{"compound": "amorphous InGaZnO₄ quenched at 3 K/ps", "system": "Ga atom (neighbours O at 1.87, 1.91, 1.92 and 1.99 Å; H at 1.80 Å; nearest metal Zn at 2.84 Å; 1.8 Å from the defect) at interstitial H (charge -1; as H on metal; nearest metals Ga at 1.8 Å, In at 1.9 Å, Ga at 2.6 Å, In at 2.8 Å and Zn at 3.5 Å)", "method": "HSE06 ΔSCF on r2SCAN geometries", "remark": "not checked against measurements; a learned potential made the glass; usually not the lowest form at this charge; includes a lasting rearrangement of the glass; without the cell's charged background, about 0.2 eV higher per unit of positive charge", "ΔBE(Ga 2p) relative to the Ga mean in the defect-free film [eV]": -0.17}
{"compound": "HfZrO4", "space_group": "Pc", "system": "interstitial N, net spin 0 μB at charge +1 and 1 μB at charge 0", "method": "HISS", "remark": "a lower electronic state was found; the host also self-traps holes; such values missed their lab check", "vertical emission energy for recombination of a valence band hole with the defect in charge state 0 [eV]": 0.75}
{"compound": "hydroxylated m-HfO₂(1̄11) with 2.3 terminal and 2.3 bridging OH per nm²", "system": "reaction OH* + tBuOH → OtBu* + H2O (surface group's replacement), in-plane supercell area of 1.31 nm²", "method": "HSE06-D3(BJ)//r2SCAN+rVV10", "theoretical electronic gap of the thin slab model with its surface states prior to the reaction step [eV]": 5.93, "slab HOMO energy vs. vacuum before reaction [eV]": -7.75, "slab ε_LUMO referenced to the vacuum level (before reaction) [eV]": -1.82, "theoretical energy gap of the thin slab including surface states at the reaction's saddle point [eV]": 5.66, "theoretical E_gap (thin slab, incl. surface states, after reaction, any gas product removed) [eV]": 5.19, "E_HOMO (slab, vs. vacuum, after reaction, any gas product removed) [eV]": -6.86}
{"compound": "SiH2I2 adsorbed on fluorinated rutile TiO2(110), with 5.2 terminal F and 5.2 bridging F per nm²", "system": "coverage 0.87 per nm², intact", "method": "r2SCAN+rVV10", "remark": "the gap nearly closes, so it's sensitive to the cell and method; the surface is metastable, as it has a lower form; at best metastable, as a reacted form is lower in r2SCAN+rVV10", "net QTAIM charge of the adsorbate [e]": 0.09, "vacuum level shift upon adsorption [eV]": -0.15}
{"compound": "H₃PO₄-assisted aqueous Si–N bond hydrolysis at SiF₂-NH in the cyclic silicon nitride cluster model SiF₂NH(SiH₂NH)", "system": "microsolvated by 3 extra waters, 1 mol/L etchant, associative route", "method": "ωB97M-V/C-PCM//B3LYP-D4", "remark": "this method missed its lab check; another path, with a much lower barrier, may be taken instead; ωB97M-V's Si-N barriers are far below those from measured etch rates", "Gibbs free energy barrier at 25 °C (largest rise from the reactants or any preceding minimum) [kJ mol⁻¹]": 50.0, "log10 of the pseudo-first-order Eyring rate constant per bond in s⁻¹ at 25 °C and 1 mol/L etchant": 4.0}
{"compound": "Nb_4 cluster on the clean Ta-terminated θ-TaN(0001) surface", "system": "most stable flat-lying geometry", "method": "DFT-PBEsol", "shortest Nb-Nb distance in the cluster [angstrom]": 2.38, "d_min(Ta_surf) [angstrom]": 2.68, "total Bader charge of the cluster [e]": -0.15, "sum of the Hirshfeld spin moments of the cluster atoms [μB]": 0.0, "E_adh (vs. isolated cluster at its as-adsorbed geometry, positive if bound) [eV]": 16.13}
{"compound": "In and La co-doped wurtzite AlN (16.7% and 16.7% of cation sites, respectively)", "system": "fully relaxed, single Al₃₂In₈La₈N₄₈ SQS", "method": "DFT (LDA)", "remark": "the same calculation in r2SCAN+rVV10 missed its lab check", "electromechanical coupling coefficient k_t² [%]": 4.8}
{"compound": "the reaction NH3* → NH2* + H* on Mo(110) precovered with 2.3 acac per nm²", "system": "1.75 nm² cell, acac: acetylacetonate", "method": "harmonic transition-state theory on optB88-vdW//rev-vdW-DF2", "remark": "the same calculation in rev-vdW-DF2 missed its lab check on clean surfaces' barriers; the layer rearranges into a lower form than its reference; the layer has a lower arrangement that the search missed", "base-10 logarithm of the per-site reverse rate constant in s⁻¹ at 300 °C and unit coverages": 0.1}
{"compound": "hydroxylated (101) face of α-cristobalite (SiO₂) bearing 4.9 Q³ silanols per nm²", "system": "etch step (*O)3Si(CF3) + HCl(g) → (*O)3SiCl + CHF3(g) (HCl replacing CF3), simulation cell of 1.63 nm²", "method": "HSE06-D3(BJ)//r2SCAN+rVV10", "remark": "r2SCAN+rVV10 missed its lab check on barriers", "Ea (from the adsorbed state) [eV]": 2.79}
{"compound": "bare (100) face of TiN", "system": "surface Ti atom (bonded to 5 N, and to N of the adsorbate; 0.1 Å below the adsorbate-free surface's top heavy atom) beside intact adsorbed SiH3(NMe2), surface coverage 0.86 nm⁻²", "method": "RPBE ΔSCF on r2SCAN+rVV10 geometries", "remark": "its lab check passed, but had no case like this; its calibration, in a metal, may not carry over", "Ti 2p3/2 BE (vs. EF, one-point calibration to experiment) [eV]": 454.76}
{"compound": "wurtzite GaN", "system": "missing Ga atom complexed with a S atom occupying a N lattice site (V_Ga–S_N), charge +1, spin 3/2, about C3v symmetry, nucleus: Ga with 4 N at 1.93 to 1.94 Å, 1.93 Å from the atom with the most spin, mean of 6 alike", "method": "r2SCAN on HSE06 geometries", "remark": "the ground state is unsure; the isotropic part lacks core polarization; in a test radical the isotropic part was over 25% off the all-electron value", "⁶⁹Ga isotropic hyperfine coupling [MHz]": -36.3, "axial hyperfine coupling constant b of ⁶⁹Ga (with A∥ = a + 2b) [MHz]": 0.43}
{"compound": "the reaction RhF6* → RhF5* + F* on Rh(111) precovered with 6.0 NH per nm²", "system": "1.01 nm² cell", "method": "harmonic transition-state theory on optB88-vdW//rev-vdW-DF2", "remark": "the same calculation in rev-vdW-DF2 missed its lab check on clean surfaces' barriers; the layer rearranges into a higher form than its reference, and a lower one may exist; any barrier to entering the layer is left out; may be too fast, as any rise to the separated fragments isn't counted", "log10(sr) at 300 °C, with sr the reactive sticking coefficient without blocking by the layer": 0.0}
{"compound": "gaseous Cu(acac)(thf)", "system": "name: (acetylacetonato)(tetrahydrofuran)copper", "method": "B2GP-PLYP-D3(BJ)//ωB97X-D3(BJ)", "remark": "not checked against measurements; the double hybrid and the other functionals disagree", "ionization energy without geometry relaxation [eV]": 7.53}
{"compound": "step Ir(acac)(CO)₂* → Ir(CH₃C(O)CC(CH₃)O)(CO)₂* + H* on the (211) surface of iridium precovered with 4.4 Al atoms per square nanometre", "system": "1.82 nm² cell, acac: acetylacetonate", "method": "RPBE//rev-vdW-DF2", "remark": "an adsorbed state may be short-lived; only an estimate, as no saddle converged", "forward barrier Ea,fwd, referenced to the adsorbed reactant [eV]": 0.95}
{"compound": "bare Al(111) substrate", "system": "ordered monolayer of the sulfonic acid C6H6O3S (R-SO3H → RSO3* + ½ H2, R = phenyl), coverage 3.63 molecules nm⁻², 1 per surface cell", "method": "rev-vdW-DF2", "remark": "this kind of calculation missed its lab check", "adlayer thickness from the outermost atom of the uncoated surface to that of the adsorbates, disregarding hydrogen [angstrom]": 6.7}
{"compound": "OsAl", "space_group": "Pm3̄m", "system": "Si atom occupying an Os lattice site (Si_Os)", "method": "DFT-r2SCAN", "net Bader charge of silicon [e]": -0.80, "local magnetic moment on Si [μB]": 0, "relaxation volume ΔV_rel [Å3]": 1.2, "minimum Si-Al distance [angstrom]": 2.68, "minimum Si-Os distance [angstrom]": 2.93}
{"compound": "bilayer of GaSe-type GaInS2 (S-Ga-In-S from the bottom) on GaSe midway between AbbA BccB and AbbA CaaC stacking", "system": "bottom-up stacking notation, uppercase anions, strained into a commensurate 1×1 cell", "method": "HSE06-D3(BJ) on r2SCAN+rVV10 geometries", "remark": "not checked against measurements; sensitive to the layer spacing, which this method didn't relax", "total energy relative to the AbbA BccB-stacked bilayer [meV per unit cell]": 22.39}
{"compound": "interstitial-type O defect near the boundary of non-crystalline Al₂O₃ on non-crystalline InGaZn₄O₇", "system": "4.4 Å into the amorphous Al2O3 from interface 1, bonded to 3 Al at charge +2, bonded to 4 Al at charge -2, Fermi level at the VBM of amorphous InGaZn4O7, against O2 molecules", "method": "HISS", "remark": "one site in one model; not checked against measurements", "formation energy of the defect with charge q = -1 [eV]": 3.80, "formation energy of the defect with charge q = -2 [eV]": 4.88}
{"compound": "gas-phase conversion of SnCl₂ to Sn(OOH)Cl via protonolysis by H₂O₂ with release of HCl", "method": "PW6B95-D3(BJ)//ωB97X-D3(BJ)", "ΔH_rxn at 298 K [kJ mol⁻¹]": 50.9}
{"compound": "hydrolysis of the Si–O bond in the SiGe cluster model SiH₂(GeH₃)-OH by H2O in aqueous solution", "system": "pure water, 3 explicit water molecules added, via the associative pathway", "method": "LC-ωPBE-D3(BJ)/SMD//B3LYP-D4", "remark": "this method missed its lab check", "G(reactant complex) − G(separated reactants) at 25 °C [kJ mol⁻¹]": 14.6, "ΔG(separated reactants → intermediate adduct) at 25 °C [kJ mol⁻¹]": 100.6, "free energy of the product complex with respect to the isolated reactants at 25 °C [kJ mol⁻¹]": 13.5}
{"compound": "reaction Ru(C6H6)(chd)* → Ru(cyclo[CCHCHCHCHCH])(chd)* + H* on Al/Ru-terminated RuAl(110)", "system": "chd: 1,3-cyclohexadiene", "method": "harmonic transition-state theory on RPBE//rev-vdW-DF2", "remark": "an adsorbate's ring lies on the surface, and has nearly left its metal", "base-10 logarithm of the per-site reverse rate constant in s⁻¹ at 300 °C and unit coverages": -3.8}
{"compound": "parallel bilayer of GaSe with its upper layer shifted 5/12 of the cell's long diagonal from AbbA AbbA stacking", "system": "under a vertical pressure of 2 GPa, sites lettered from the bottom, anions in capitals, AbbA BccB is at 1/3", "method": "r2SCAN+rVV10", "remark": "not checked against measurements", "energy (enthalpy) referenced to the AbbA BccB stacking [meV per unit cell]": 17.04, "distance from the top atomic plane of the lower layer to the bottom atomic plane of the upper layer [angstrom]": 3.069, "electrostatic potential step Δφ across the slab (vacuum above minus below) [mV]": -21.5}
{"compound": "the gas-phase ligand exchange Ir(CH2CHCH2)(CO)3 + Zn(C2H5)2 → Ir(C2H5)(CO)3 + Zn(CH2CHCH2)(C2H5)", "method": "ωB97X-D3(BJ)", "ΔS_rxn at 298 K and 1 bar [J/(mol K)]": 37.4, "change in zero-point energy on reaction [kJ mol⁻¹]": -2.8}
{"compound": "transition state of the gas-phase ligand exchange Sb(N(CH3)2)3 + AlH3 → SbH(N(CH3)2)2 + AlH2(N(CH3)2)", "system": "on the singlet potential energy surface", "method": "ωB97X-D3(BJ)", "r_Al–N (forming bond) [angstrom]": 1.89, "MBO(Al···N) for the bond being formed": 0.73}